Computed values

* tetragonal La3AuGa2 [P4/mmm]: r2SCAN cell volume per atom 26.9 Å³ per atom
* rhombohedral Mg2CdZnSe4 [R3m]: PBEsol+D3(BJ) harmonic average of the effective mass of holes over crystal directions 0.555 m_e